Computed values

Crystal	Symmetry	System	Functional	Remark	Mean Fermi velocity [10⁵ m/s]
Ti2SiGe	No. 12	under biaxial strain of +1% in the (001) plane	revPBE	doubtful	3.682